Within DFT (r2SCAN), a Cu2 Zn3(100) slab [Fdd2] (4.3 Å film) is found to have a work function of 4.59 eV.
Within hybrid DFT (HSE06), an Al2 Hf1 Pd8(001) slab [Immm] (12.2 Å film) (remark: doubtful) is found to have a work function of 4.66 eV.